crystal, space group, functional, result
monoclinic CsKZnI4, P21/m, r²SCAN+rVV10, "electrons per atom (filled shells, Cs 5p) 6.0; band centre from the valence band top (filled shells, Cs 5p) -7.47 eV; electrons per atom (filled shells, K 3p) 6.0; band centre from the valence band top (filled shells, K 3p) -12.86 eV; electrons per atom (filled shells, Zn 3d) 10; band centre from the valence band top (filled shells, Zn 3d) -6.02 eV"
monoclinic Pd8SiSb2, C2/m, DFT-r2SCAN, "electrons per atom (filled shells, Sb 5p) 3.2; band centre from the Fermi level (filled shells, Sb 5p) -4.58 eV"
monoclinic POCl2F, P21/c, r²SCAN+rVV10, "electrons per atom (filled shells, P 3p) 1.3; band centre from the valence band top (filled shells, P 3p) -4.64 eV; electrons per atom (filled shells, O 2p) 4.9; band centre from the valence band top (filled shells, O 2p) -1.38 eV; electrons per atom (filled shells, Cl 3p) 5.2; band centre from the valence band top (filled shells, Cl 3p) -1.82 eV"
orthorhombic Hf2Ni2Si3, Cmcm, DFT-r2SCAN, "electrons per atom (filled shells, Hf 5d) 3.3; band centre from the Fermi level (filled shells, Hf 5d) -3.37 eV; electrons per atom (filled shells, Ni 3d) 8.9; band centre from the Fermi level (filled shells, Ni 3d) -2.65 eV; electrons per atom (filled shells, Si 3p) 3.0; band centre from the Fermi level (filled shells, Si 3p) -4.55 eV"
tetragonal Sc2BiN, P4/nmm, DFT-r2SCAN, "electrons per atom (filled shells, N 2p) 4.2; band centre from the Fermi level (filled shells, N 2p) -4.02 eV"
rhombohedral Cs2NpTa3O12, R-3m, DFT-r2SCAN, "electrons per atom (filled shells, Ta 5d) 2.3; band centre from the valence band top (filled shells, Ta 5d) -3.47 eV; electrons per atom (filled shells, O 2p) 4.8; band centre from the valence band top (filled shells, O 2p) -2.25 eV"
tetragonal V(CO3)2, I-42d, r²SCAN+U, "electrons per atom (filled shells, V 3d) 2.9; band centre from the valence band top (filled shells, V 3d) -3.45 eV; electrons per atom (filled shells, C 2p) 1.4; band centre from the valence band top (filled shells, C 2p) -6.66 eV; electrons per atom (filled shells, O 2p) 4.7; band centre from the valence band top (filled shells, O 2p) -3.95 eV"
trigonal LiYbCu2P2, P-3m1, DFT-r2SCAN, "electrons per atom (filled shells, Yb 5d) 2.2; electrons per atom (filled shells, Yb 4f) 13.5; band centre from the Fermi level (filled shells, Yb 4f) -0.75 eV; electrons per atom (filled shells, Cu 3d) 9.7; band centre from the Fermi level (filled shells, Cu 3d) -3.26 eV; electrons per atom (filled shells, P 3p) 4.2"
orthorhombic Th2OsSi3, Fmmm, DFT-r2SCAN, "electrons per atom (filled shells, Si 3p) 2.7; band centre from the Fermi level (filled shells, Si 3p) -3.53 eV"
monoclinic Zr3Rh4Sn, Pm, DFT-r2SCAN, "electrons per atom (filled shells, Zr 4d) 2.9; band centre from the Fermi level (filled shells, Zr 4d) -2.64 eV; electrons per atom (filled shells, Rh 4d) 8.4; band centre from the Fermi level (filled shells, Rh 4d) -2.82 eV; electrons per atom (filled shells, Sn 5s) 1.3; band centre from the Fermi level (filled shells, Sn 5s) -8.38 eV"
monoclinic YAu4Ga, P2/m, DFT-r2SCAN, "electrons per atom (filled shells, Y 4d) 2.2; band centre from the Fermi level (filled shells, Y 4d) -3.21 eV; electrons per atom (filled shells, Au 5d) 9.6; band centre from the Fermi level (filled shells, Au 5d) -4.86 eV; electrons per atom (filled shells, Ga 4s) 1.5; band centre from the Fermi level (filled shells, Ga 4s) -6.21 eV"
rhombohedral Cs2URu3O12, R-3m, DFT-r2SCAN, "electrons per atom (filled shells, Cs 5p) 5.9; band centre from the Fermi level (filled shells, Cs 5p) -7.00 eV; electrons per atom (filled shells, U 6d) 1.7; band centre from the Fermi level (filled shells, U 6d) -3.92 eV; electrons per atom (filled shells, U 5f) 2.5; band centre from the Fermi level (filled shells, U 5f) -2.43 eV"
tetragonal Cs2VOF5, I4mm, DFT-r2SCAN, "electrons per atom (filled shells, Cs 5p) 6.0; band centre from the valence band top (filled shells, Cs 5p) -4.50 eV; electrons per atom (filled shells, V 3d) 2.7; band centre from the valence band top (filled shells, V 3d) -2.98 eV; electrons per atom (filled shells, O 2p) 4.6; band centre from the valence band top (filled shells, O 2p) -1.06 eV"
SrPd4Ag, F-43m, DFT-r2SCAN, "electrons per atom (filled shells, Pd 4d) 9.4; band centre from the Fermi level (filled shells, Pd 4d) -2.47 eV; electrons per atom (filled shells, Ag 4d) 9.9; band centre from the Fermi level (filled shells, Ag 4d) -4.22 eV"
rhombohedral Ni2HfSnO6, R3, r²SCAN+U, "electrons per atom (filled shells, Ni 3d) 8.2; band centre from the valence band top (filled shells, Ni 3d) -2.50 eV; electrons per atom (filled shells, Hf 5d) 1.7; band centre from the valence band top (filled shells, Hf 5d) -3.79 eV; electrons per atom (filled shells, Sn 5s) 0.6; band centre from the valence band top (filled shells, Sn 5s) -6.75 eV"
SrPt5Ge2, Immm, DFT-r2SCAN, "electrons per atom (filled shells, Pt 5d) 9.1; band centre from the Fermi level (filled shells, Pt 5d) -3.57 eV; electrons per atom (filled shells, Ge 4s) 1.5; band centre from the Fermi level (filled shells, Ge 4s) -9.70 eV; electrons per atom (filled shells, Ge 4p) 2.9; band centre from the Fermi level (filled shells, Ge 4p) -4.73 eV"
Sc8As3PS4, R-3m, DFT-r2SCAN, "electrons per atom (filled shells, Sc 3d) 1.9; band centre from the Fermi level (filled shells, Sc 3d) -3.46 eV; electrons per atom (filled shells, As 4s) 1.6; band centre from the Fermi level (filled shells, As 4s) -11.64 eV; electrons per atom (filled shells, As 4p) 4.1; band centre from the Fermi level (filled shells, As 4p) -3.42 eV"
orthorhombic KAg2NbSe4, Ama2, r²SCAN+rVV10, "electrons per atom (filled shells, Se 4p) 4.6; band centre from the valence band top (filled shells, Se 4p) -2.51 eV"
monoclinic Sr4GeTeBr2, P2/m, r²SCAN+rVV10, "electrons per atom (filled shells, Te 5p) 5.4; band centre from the valence band top (filled shells, Te 5p) -3.42 eV; electrons per atom (filled shells, Br 4p) 5.7; band centre from the valence band top (filled shells, Br 4p) -5.72 eV"
tetragonal LiPdPtGa, I-4m2, DFT-r2SCAN, "electrons per atom (filled shells, Pd 4d) 9.4; band centre from the Fermi level (filled shells, Pd 4d) -3.37 eV; electrons per atom (filled shells, Pt 5d) 9.1; band centre from the Fermi level (filled shells, Pt 5d) -3.48 eV; electrons per atom (filled shells, Ga 4s) 1.2; band centre from the Fermi level (filled shells, Ga 4s) -7.34 eV"
monoclinic Pb7V4O8F18, P21/c, DFT-r2SCAN, "electrons per atom (filled shells, Pb 6s) 1.9; band centre from the valence band top (filled shells, Pb 6s) -4.55 eV; electrons per atom (filled shells, Pb 6p) 0.7; band centre from the valence band top (filled shells, Pb 6p) -3.46 eV; electrons per atom (filled shells, V 3d) 2.8; band centre from the valence band top (filled shells, V 3d) -3.48 eV"
half-Heusler ScAuSn, F-43m, DFT-r2SCAN, "electrons per atom (filled shells, Sn 5p) 3.3; band centre from the valence band top (filled shells, Sn 5p) -2.91 eV"
MgMo2O7, P21, DFT-r2SCAN, "electrons per atom (filled shells, Mo 4d) 3.4; band centre from the valence band top (filled shells, Mo 4d) -3.56 eV; electrons per atom (filled shells, O 2p) 4.8; band centre from the valence band top (filled shells, O 2p) -1.93 eV"
monoclinic SrIrGa, C2/m, DFT-r2SCAN, "electrons per atom (filled shells, Ir 5d) 8.3; band centre from the Fermi level (filled shells, Ir 5d) -2.74 eV; electrons per atom (filled shells, Ga 4s) 1.4; band centre from the Fermi level (filled shells, Ga 4s) -6.50 eV; electrons per atom (filled shells, Ga 4p) 2.3; band centre from the Fermi level (filled shells, Ga 4p) -2.88 eV"
orthorhombic TiNbCo, Cmcm, DFT-r2SCAN, "electrons per atom (filled shells, Ti 3d) 2.8; band centre from the Fermi level (filled shells, Ti 3d) -1.87 eV; electrons per atom (filled shells, Nb 4d) 4.4; band centre from the Fermi level (filled shells, Nb 4d) -2.32 eV; electrons per atom (filled shells, Co 3d) 7.7; band centre from the Fermi level (filled shells, Co 3d) -2.71 eV"
monoclinic TlZnCrSe3, P21/m, DFT-r2SCAN, "electrons per atom (filled shells, Tl 6s) 1.9; band centre from the valence band top (filled shells, Tl 6s) -5.06 eV; electrons per atom (filled shells, Tl 6p) 0.9; electrons per atom (filled shells, Zn 3d) 10; band centre from the valence band top (filled shells, Zn 3d) -7.32 eV; electrons per atom (filled shells, Cr 3d) 4.7"
tetragonal K2MgWO2(PO4)2, P41212, DFT-r2SCAN, "electrons per atom (filled shells, K 3p) 6.0; band centre from the valence band top (filled shells, K 3p) -11.16 eV; electrons per atom (filled shells, W 5d) 3.1; band centre from the valence band top (filled shells, W 5d) -4.30 eV; electrons per atom (filled shells, P 3p) 1.0; band centre from the valence band top (filled shells, P 3p) -4.74 eV"
trigonal Y2Rh12Sb7, P-3, DFT-r2SCAN, "electrons per atom (filled shells, Y 4d) 2.0; band centre from the Fermi level (filled shells, Y 4d) -2.82 eV; electrons per atom (filled shells, Rh 4d) 8.5; band centre from the Fermi level (filled shells, Rh 4d) -2.60 eV; electrons per atom (filled shells, Sb 5s) 1.5; band centre from the Fermi level (filled shells, Sb 5s) -10.73 eV"
Gd3BiO3, C2/m, DFT-r2SCAN, "electrons per atom (filled shells, Bi 6p) 3.9; band centre from the valence band top (filled shells, Bi 6p) -2.32 eV; electrons per atom (filled shells, O 2p) 4.9; band centre from the valence band top (filled shells, O 2p) -5.52 eV"
AgSeO3, P-1, r²SCAN+rVV10, "electrons per atom (filled shells, Ag 4d) 9.5; band centre from the valence band top (filled shells, Ag 4d) -2.81 eV; electrons per atom (filled shells, Se 4p) 2.1; band centre from the valence band top (filled shells, Se 4p) -5.12 eV; electrons per atom (filled shells, O 2p) 4.9; band centre from the valence band top (filled shells, O 2p) -3.34 eV"
Ca4Ta6O19, I23, DFT-r2SCAN, "electrons per atom (filled shells, Ta 5d) 2.3; band centre from the valence band top (filled shells, Ta 5d) -3.90 eV; electrons per atom (filled shells, O 2p) 5.0; band centre from the valence band top (filled shells, O 2p) -2.18 eV"
tetragonal BaAg2GaGe, P4/nmm, DFT-r2SCAN, "electrons per atom (filled shells, Ga 4p) 2.4; band centre from the Fermi level (filled shells, Ga 4p) -2.40 eV; electrons per atom (filled shells, Ge 4s) 1.7; band centre from the Fermi level (filled shells, Ge 4s) -8.21 eV; electrons per atom (filled shells, Ge 4p) 3.5; band centre from the Fermi level (filled shells, Ge 4p) -2.08 eV"